First-principles data

r2SCAN with HSE06 band edges run on CoSi2/AlAs(001) (remark: this method failed a lab check: a barrier's change between two contacts on one III–V crystal; this method failed a lab check: a barrier's change between two nitrides or other such compounds on Si or Ge) finished: electron barrier = 0.93 eV, hole barrier = 1.06 eV
r2SCAN+rVV10 run on Fm-3m Al(111) on P63/mmc Pt2B(0001) finished: work of separation = 3.87 J/m², shortest distance across = 2.45 Å, contact potential = -1.30 eV
r2SCAN+rVV10 run on cubic SrTiO3(100)/monoclinic As2Te3(100) interface finished: work of separation = 0.29 J/m², shortest distance across = 2.91 Å, interface dipole = 0.47 eV
r2SCAN with HSE06 band edges run on amorphous HfSiO4 with a crystalline Nb3HfC4 metal gate, interfacial oxygen 4.5 nm⁻² (remark: a learned potential made the glass; doubtful) finished: hole barrier = 4.524 eV
HSE06 + SOC run on Si1−xGex (x = 0.40625)/Si, strained to Si0.75Ge0.25 (001) finished: electron barrier from the first layer into the second = -0.296 eV, hole barrier from the first layer into the second = 0.306 eV, calculated first layer's gap = 0.951 eV, calculated second layer's gap = 0.961 eV
r2SCAN+rVV10 run on tetragonal CoPt(101)/cubic HoTl(111) interface finished: work of separation = 3.23 J/m², shortest distance across = 2.70 Å, contact potential = 2.18 eV
r2SCAN+rVV10 run on R-3m RbNdS2(0001) on P63/mmc WSe2(0001) finished: work of separation = 0.19 J/m², shortest distance across = 3.46 Å, interface dipole = -1.51 eV
hybrid DFT (HSE06) run on C impurity on the Si site at the interface between C54-phase TiSi2(111) and Si(001), 1.12·10¹⁴ at./cm² (remark: another sort of site lies lower; a lone dopant may differ; an idealized interface; the same calculation in r2SCAN failed its lab check) finished: segregation energy (from the interior of Si) = -1.32 eV, segregation energy (from the interior of C54-TiSi2) = -3.05 eV, partition energy (inside C54-TiSi2 less inside Si) = 1.73 eV, shift of the electron barrier (doped less clean) = -0.02 eV
r2SCAN+rVV10 with HSE06 band edges run on film of tetragonal Ba2ZnN2(110) on monoclinic ScNbO4(010) finished: valence offset (film less substrate) = 3.11 eV, conduction offset (film less substrate) = -0.85 eV
r2SCAN with HSE06 band edges run on Co2Si/6H-SiC(0001) (remark: this method failed its lab check) finished: electron barrier = 1.27 eV, hole barrier = 1.64 eV
DFT (r2SCAN) run on Ti3Ga on BeTe(001) finished: interface energy = 0.66 J/m²
r2SCAN+rVV10 run on cubic ZnGa2O4(111)/α-BiNbO4(010) interface finished: work of separation = 2.32 J/m², shortest distance across = 1.76 Å, interface dipole = 0.24 eV
r2SCAN+rVV10 run on 6H SiC(0001)B/hexagonal GaS(0001) interface finished: work of separation = 0.50 J/m², shortest distance across = 2.37 Å, interface dipole = 0.78 eV
r2SCAN+rVV10 with HSE06 band edges run on P63/mmc Mo2GaC(0001) on P-3m1 CaMg2Sb2(0001) (remark: this method failed a lab check: a barrier's change between two metals on one substrate) finished: electron barrier = 0.20 eV, hole barrier = 0.97 eV
r2SCAN+rVV10 run on tetragonal BaNb4O6(001)/hexagonal WSe2(0001) interface (remark: this method failed a lab check: work of separation) finished: work of separation = 0.74 J/m²
r2SCAN+rVV10 run on tetragonal Nb5Se4(110)/monoclinic HfO2(10-1) interface finished: shortest distance across = 2.08 Å, interface dipole = 0.43 eV
r2SCAN with HSE06 band edges run on AuGa2/6H-SiC(000-1) (remark: this method failed its lab check) finished: electron barrier = 2.17 eV, hole barrier = 0.74 eV
r2SCAN with hybrid band edges run on film of amorphous CaSiO3 on GaN (remark: a learned potential made the glass) finished: hole barrier = 1.486 eV
DFT (r2SCAN) run on P in place of Si at the interface of NiSi2(111) on Si(111), type A, 1.95×10¹⁴ per cm² (remark: a lone dopant may differ; an idealized interface; this method failed its lab check) finished: energy relative to the main interface site (in place of Si, in the interior of NiSi2) = 0.78 eV
DFT (r2SCAN) run on PtSi(001)/Si(001) interface with Bi substituted for Si, 0.84·10¹⁴ at./cm² (remark: the Fermi level reaches a band edge; an idealized interface; this method failed its lab check) finished: electron barrier = 0.58 eV, hole barrier = 0.20 eV
r2SCAN+rVV10 run on hexagonal Pd2Si(11-21)/tetragonal SnO2(101) interface finished: shortest distance across = 1.69 Å, interface dipole = -0.80 eV
r2SCAN+rVV10 run on cubic NiAl(110)/skutterudite IrAs3(110) interface (remark: this method failed a lab check: work of separation) finished: work of separation = 1.98 J/m²
r2SCAN+rVV10 run on GeS on GaSe finished: binding energy = 15.32 meV/Å², spacing = 3.39 Å, interface dipole = 0.093 eV
r2SCAN+rVV10 run on α-V3S(100)/orthorhombic BaAu2P4(001) interface finished: shortest distance across = 2.27 Å
r2SCAN+rVV10 run on orthorhombic SrSn(111)/monoclinic SrAl4O7(110) interface (remark: this method failed a lab check: work of separation) finished: work of separation = 1.46 J/m²
HSE06 + SOC run on Al0.375Ga0.625As0.6875P0.3125/In0.125Al0.3125Ga0.5625As, strained to GaAs (001) finished: electron barrier from the first layer into the second = -0.113 eV, hole barrier from the first layer into the second = -0.189 eV, calculated first layer's gap = 1.873 eV, calculated second layer's gap = 1.570 eV
r2SCAN+rVV10 with HSE06 band edges run on film of olivine-type BeAl2O4(101) on monoclinic LaNbO4(010) finished: valence offset (film less substrate) = 0.78 eV, conduction offset (film less substrate) = 3.92 eV
hybrid DFT (HSE06) run on film of chalcopyrite CuAlTe2(103) on tetragonal CuGaTe2(103), fit 2 (remark: not checked against measurements) finished: valence offset (film less substrate) = -0.22 eV, conduction offset (film less substrate) = 0.68 eV
r2SCAN with HSE06 band edges run on ScPd3/AlP(001) (remark: this method failed its lab check) finished: electron barrier = 0.45 eV, hole barrier = 1.80 eV
r2SCAN+rVV10 run on orthorhombic SrZrO3(010)/hexagonal WC(10-10) interface (remark: this method missed its lab check) finished: electronic permittivity of the film along the normal = 4.25
r2SCAN+rVV10 run on Cm ScAl3N4(010) [wurtzite (11-20)] on R3m MoS2(0001) finished: work of separation = 0.44 J/m², shortest distance across = 2.85 Å, interface dipole = -0.28 eV
r2SCAN+rVV10 with HSE06 band edges run on film of monoclinic BaBiO3(111) on tetragonal AlInAs2(112) [zincblende (110)] finished: valence offset (film less substrate) = -0.53 eV, conduction offset (film less substrate) = -1.34 eV